Cu6TiNbTe8 in P-4m2 / r²SCAN+rVV10 / real part of the relative permittivity at 633 nm 17 / imaginary part of the dielectric constant at a wavelength of 633 nm 8.1
YCu8In3 in R3m / DFT-r2SCAN / real part of the relative permittivity at 633 nm -12 / imaginary part of the dielectric constant at a wavelength of 633 nm 26
UCoGe in P63/mmc / DFT-r2SCAN / real part of the relative permittivity at 633 nm 8.0 / imaginary part of the dielectric constant at a wavelength of 633 nm 28
HoPd2Ge in Pnma / DFT-r2SCAN / real part of the relative permittivity at 633 nm 3.6 / imaginary part of the dielectric constant at a wavelength of 633 nm 24
O8Pu3Y in R-3m / r²SCAN+U / real part of the relative permittivity at 633 nm 6.0 / imaginary part of the dielectric constant at a wavelength of 633 nm 1.6
AgNi2Zn9 in P4/mmm / DFT-r2SCAN / real part of the relative permittivity at 633 nm -9.1 / imaginary part of the dielectric constant at a wavelength of 633 nm 18
Ru5Si4W in P4/mmm / DFT-r2SCAN / real part of the relative permittivity at 633 nm 11 / imaginary part of the dielectric constant at a wavelength of 633 nm 17
Sc6OsZn5 in Cmmm / DFT-r2SCAN / real part of the relative permittivity at 633 nm 6.8 / imaginary part of the dielectric constant at a wavelength of 633 nm 17
Nb2V4W5 in P-1 / DFT-r2SCAN / real part of the relative permittivity at 633 nm -2.1 / imaginary part of the dielectric constant at a wavelength of 633 nm 25
Sr4InGa3 in Pmm2 / DFT-r2SCAN / real part of the relative permittivity at 633 nm -1.1 / imaginary part of the dielectric constant at a wavelength of 633 nm 11
AuNSc2V in P4/mmm / DFT-r2SCAN / real part of the relative permittivity at 633 nm 0.19 / imaginary part of the dielectric constant at a wavelength of 633 nm 17
AlSe3Y4 in Cmmm / r²SCAN+rVV10 / real part of the relative permittivity at 633 nm -0.12 / imaginary part of the dielectric constant at a wavelength of 633 nm 9.4